Calculated properties

| compound | space group | case | functional | remark | result |
|---|---|---|---|---|---|
| Li2TiN2 | P-3m1 | neutral H_{i}, simulation box of 45 atoms | GGA-PBEsol | - | M_tot per cell 0.926 μ_B; maximum local spin moment 0.312 μ_B |
| NaBaAgSnS4 | I-4 | neutral Va_{Sn}, simulation box of 32 atoms | GGA-PBEsol | - | M_tot per cell 3.925 μ_B; maximum local spin moment 0.320 μ_B |
| ScSe2 | - | Ti_{Sc} in a sheet, site fraction 1/12 | r²SCAN | - | M_tot per cell 1 μ_B; maximum local spin moment 0.331 μ_B |
| YClBr2 | C2/m | Te_{Br}, site fraction 1/16 | r²SCAN+D3(BJ) | - | M_tot per cell 1 μ_B; maximum local spin moment 0.631 μ_B |
| CoPtF6 | P-31c | neutral Va_{Pt}, simulation box of 48 atoms | r²SCAN | - | M_tot per cell 22 μ_B; maximum local spin moment 2.903 μ_B |
| GeClBr | Pmn2_1 | Au_{Ge}, site fraction 1/8 | LDA | doubtful | M_tot per cell 0.000 μ_B; maximum local spin moment 0.000 μ_B |
| CoGaB2O6 | R-3 | neutral Va_{B}, simulation box of 40 atoms | N12 | doubtful: the moment doesn't fit the electron count, so bands are partly filled on this k-mesh | M_tot per cell 6.346 μ_B; maximum local spin moment 2.444 μ_B |
| FrLuO2 | P6_3/mmc | neutral Va_{Fr}, simulation box of 32 atoms | mBJ | doubtful: the cell's symmetry or starting geometry may have kept it from a lower structure | M_tot per cell 1 μ_B; maximum local spin moment 0.079 μ_B |
| Mg2SiO4 | Fddd | Al substituting for Si, 1 in 4 | AM05 | - | M_tot per cell 1 μ_B; maximum local spin moment 0.125 μ_B |
| BaThP2O8 | C2/c | neutral Va_{P}, simulation box of 48 atoms | optB86b-vdW | - | M_tot per cell 1 μ_B; maximum local spin moment 0.342 μ_B |
| orthorhombic lanthanum indium oxide | - | Re_{In}, 25% Re doping | r²SCAN | - | M_tot per cell 2 μ_B |
| CsMnBiCl6 | P312 | neutral Cs_{i}, simulation box of 27 atoms | GGA-PBEsol | - | M_tot per cell 14 μ_B; maximum local spin moment 4.361 μ_B |
| InAl5AsSb5 | P3m1 | Pb_{Al} (site 1 of 5), site fraction 1/20 | AM05 | doubtful | M_tot per cell 0.493 μ_B; maximum local spin moment 0.074 μ_B |
| silicon dioxide | I4_1/amd | N_{O} (site 1 of 3), 6.25% N doping | SCAN+rVV10 | - | M_tot per cell 1 μ_B; maximum local spin moment 0.596 μ_B |
| CaSi2O5 | P-1 | Fe substituting for Si (site 5 of 5), 1 in 8 | r²SCAN | - | M_tot per cell 4 μ_B; maximum local spin moment 3.136 μ_B |
| chalcopyrite zinc tin diphosphide | I-42d | Zr_{Zn}, site fraction 1/10 | r²SCAN | - | M_tot per cell 2 μ_B; maximum local spin moment 0.704 μ_B |
| chromium oxytrifluoride | P4_1 | vanadium on the Cr site, site fraction 1/8 | r²SCAN | - | M_tot per cell 7 μ_B; maximum local spin moment 0.928 μ_B |
| GeBi4Te7 | P-3m1 | Er_{Bi} (site 2 of 2), site fraction 1/12 | rVV10 | doubtful | M_tot per cell 2.79 μ_B; maximum local spin moment 2.645 μ_B |
| CaY2O4 | Fd-3m | Pb_{Y}, site fraction 1/16 | GGA-PBEsol | - | M_tot per cell 1 μ_B; maximum local spin moment 0.188 μ_B |
| Hg2Zn3S3Se2 | R3m | neutral Zn_{i}, simulation box of 40 atoms | r²SCAN+D3(BJ) | - | M_tot per cell 0.000 μ_B; maximum local spin moment 0.000 μ_B |
| orthorhombic strontium tin oxide | Pnma | In_{Sn}, 25% In doping | optB88-vdW | doubtful: the moment doesn't fit the electron count, so bands are partly filled on this k-mesh | M_tot per cell 0.789 μ_B; maximum local spin moment 0.080 μ_B |
| AgHg2BS4 | Pmn2_1 | Tl_{Hg}, site fraction 1/8 | LDA | doubtful: the moment doesn't fit the electron count, so bands are partly filled on this k-mesh | M_tot per cell 0.878 μ_B; maximum local spin moment 0.176 μ_B |
| LTO La2NiO4 | - | Pb_{La}, 12.5% Pb doping | optB86b-vdW | doubtful | M_tot per cell 3.366 μ_B; maximum local spin moment 0.663 μ_B |
| GaAl3P2As2 | R3m | neutral Va_{Ga}, simulation box of 32 atoms | r²SCAN | doubtful: the moment doesn't fit the electron count, so bands are partly filled on this k-mesh | M_tot per cell 1.222 μ_B; maximum local spin moment 0.379 μ_B |